clean Rh(111) surface after uptake of 8.0 Br atoms/nm², removal of one surface atom as RhBr(g), 0.75 nm² surface cell
functional: r²SCAN+rVV10
remark: not checked against measurements; an upper bound; r2SCAN+rVV10's magnetism here may be an artefact
removal energy at the easiest site found, with any ligands taken from the surface: 5.26 eV

rearranged, initially bare monoclinic ZrO2(001) surface in which 2.8 O atoms per nm² have each been replaced by 2 F, removal of one surface atom as ZrF4(g), 1.07 nm² surface cell
functional: r²SCAN+rVV10
remark: not checked against measurements; an upper bound
removal energy at the easiest site found, with any ligands taken from the surface: 6.55 eV

initially bare Nb(110), after adsorbing 6.5 F per nm², removal of one surface atom as Nb(g), 0.92 nm² cell
functional: rev-vdW-DF2//r²SCAN+rVV10
remark: not checked against measurements; an upper bound
removal energy at the easiest site found, with any ligands taken from the surface: 8.54 eV

hydroxylated α-Al2O3(1-102), with 4.1 terminal OH and 4.1 bridging OH per nm², after adsorbing 4.9 HF per nm², removal of one surface atom as AlF3(g), 1.22 nm² surface cell
functional: rev-vdW-DF2//r²SCAN+rVV10
remark: not checked against measurements; an upper bound; the starting surface has a lower form
removal energy at the easiest site found, with any ligands taken from the surface: 4.69 eV